DFT results

Ag$_{2}$CaSiSe$_{3}$S (P1) by DFT-r2SCAN (remark: doubtful: the cell and its end members may not have kept one structure) -> formation energy referenced to the I222 phases of CaAg$_{2}$SiSe$_{4}$ and CaAg$_{2}$SiS$_{4}$ 0.084 meV/atom